When monoclinic AlInZn4MgO8 [Pm] is calculated with r²SCAN, the density of states effective mass of holes mdh is 2.71 mₑ, the heaviest principal electron mass is 0.47 mₑ, the energy of the next band above the CBM at the same k-point, relative to the CBM is 1.11 eV and the minimum eigenvalue of the hole effective-mass tensor is 1.22 mₑ. We ran r²SCAN+rVV10 on monoclinic Cd5Hg3As4Br4 [P2/m] and found that its density of states effective mass of holes mdh is 0.84 mₑ, its minimum CB to CB+1 separation ΔE_min around the CBM is 1.02 eV, its effective electron mass mn* in the direction of lowest mass is 0.11 mₑ, its heaviest principal electron mass is 0.31 mₑ, its energy of the next band above the CBM at the same k-point, relative to the CBM is 1.17 eV and its minimum VB1–VB2 splitting over states near the VBM is 0.15 eV.